First-principles data

MgCdSTe(11-20) (R3m), 10.8 Å thick film
functional: N12
ionization energy: 5.05 eV

nickel bismuth fluoride (NiBi2F8) (C2/m), sheet, 2L
functional: BEEF-vdW
remark: not the ground state
ionization energy: 7.69 eV

Ra2PbTeO6 (Fm-3m), (110) surface, 12.3 Å film
functional: MS-B86bl
ionization energy: 4.92 eV

SnSe2 (R-3m), sheet, 1 layer
functional: r2SCAN+D3(BJ)
ionization energy: 6.33 eV

baddeleyite-type HfO2(110), 7.2 Å thick film
functional: GGA-PBEsol
ionization energy: 6.07 eV

Sc2Se3 (P21/m), (010) surface, 7.6 Å film
functional: r²SCAN
ionization energy: 6.13 eV

tetragonal AgGaS2(110), 4.0 Å thick film
functional: HSE06@PBE
ionization energy: 7.09 eV

Ag4SiSe4 (Cm), (010) surface, 13.2 Å film
functional: HISS
ionization energy: 6.29 eV

lithium uranium bromide (Li2UBr6) (C2/m), (010) face, 11.7 Å thick film
functional: r2SCAN+SOC
ionization energy: 5.64 eV

MgCN2 (I-42d), (110) surface, 9.5 Å film
functional: GGA-PBEsol
remark: doubtful: the cells may differ in a second way, such as a distortion that only some of them made, so their differences needn't come from the stated change
ionization energy: 6.29 eV

BaGaSbF (P4/nmm), (100) surface, 9.6 Å film
functional: r²SCAN
ionization energy: 3.52 eV

Ga3Al2P2Sb3(010) (Cm), 8.3 Å thick film
functional: OFR2
ionization energy: 4.96 eV

silver cobalt chloride (AgCoCl3), sheet
functional: r2SCAN+rVV10
ionization energy: 6.52 eV

lead telluride (PbTe2) (Pa-3), (001) face, 11.4 Å thick film
functional: r²SCAN
ionization energy: 4.38 eV

magnesium hafnium oxide (Mg2HfO4) (C2/m), (100) face, 5.3 Å thick film
functional: r2SCAN+rVV10
ionization energy: 6.39 eV

magnesium iodide (MgI2) (R-3m), sheet, 3L
functional: HSE06+D3
ionization energy: 7.06 eV

sodium lithium lead antimonide (Na2Li2PbSb2), (10-11) film, around 8 Å in thickness, indices relative to the ordered structure's axes
functional: HSE
ionization energy: 3.89 eV

Pt3TeS2Se3, sheet
functional: MGGAC
remark: doubtful
ionization energy: 6.08 eV

cadmium zinc sulfide (Cd4ZnS5), (010) film, thickness ≈ 10 Å, indexed as {110} in the underlying cubic cell, Te substituted for the outermost S
functional: r²SCAN
ionization energy: 4.96 eV

CuHgInTe3 (Cm), (010) surface, 11.1 Å film
functional: HSE
ionization energy: 5.23 eV

barium tin oxide (Ba2Sn3O8) (C2/m), (110) face, 5.7 Å thick film
functional: r²SCAN
ionization energy: 5.03 eV

magnesium cadmium sulfide (MgCdS2) (R3m), (11-20) face, 8.1 Å thick film
functional: HISS
ionization energy: 7.15 eV

indium gallium aluminum phosphide (InGa2Al2P5) (Cm), (010) face, 7.8 Å thick film
functional: GGA-PBEsol
ionization energy: 5.52 eV

magnesium copper phosphide (MgCuP) (P63mc), (11-20) face, 5.9 Å thick film
functional: HSE12s
remark: doubtful: the cells may differ in a second way, such as a distortion that only some of them made, so their differences needn't come from the stated change
ionization energy: 5.19 eV